AgScSe2 (P-3m1, no. 164) by HSE06 + spin-orbit coupling -> intrinsic a-axis conductivity per unit relaxation time (σa/τ) at T = 900 K 0.0018 ×10¹⁸ per Ω m s, intrinsic electrical conductivity in the c direction divided by the relaxation time at 900 K 0.00092 ×10¹⁸ per Ω m s
HgCd4Te5 (R3m, no. 160) by r²SCAN+rVV10 and r²SCAN -> stiffness coefficient c11 65.1 GPa, stiffness coefficient c12 33.9 GPa, stiffness coefficient c13 29.9 GPa, stiffness coefficient c33 68.6 GPa, stiffness coefficient c44 11.6 GPa, stiffness coefficient c14 -5.5 GPa
dipotassium diselenide (K2Se2) (P-62m, no. 189), electron transport by r²SCAN + spin-orbit coupling (remark: The undoped crystal's own electrons and holes change the coefficient by 10 μV/K or more up to 10¹⁸ per cm³ at 900 K, and the second set's often at heavier doping and lower temperature too. Those values hang on the gap, and on giving electrons and holes the same relaxation time. r2SCAN usually makes a gap too narrow. HSE06 gives these bands a gap of 1.54 eV) -> 600 K Seebeck coefficient when doped to 1e+18 carriers per cubic centimeter -630 uV/K, 600 K Seebeck coefficient when doped to 1e+19 carriers per cubic centimeter -433 uV/K, 600 K Seebeck coefficient when doped to 1e+20 carriers per cubic centimeter -249 uV/K, 600 K Seebeck coefficient when doped to 1e+21 carriers per cubic centimeter -105 uV/K
Ca2YBiO6 (R3) by r2SCAN -> centroid of the Ca-projected phonon DOS 221 cm⁻¹, centroid of the Y-projected phonon DOS 194 cm⁻¹, centroid of the Bi-projected phonon DOS 161 cm⁻¹, centroid of the O-projected phonon DOS 384 cm⁻¹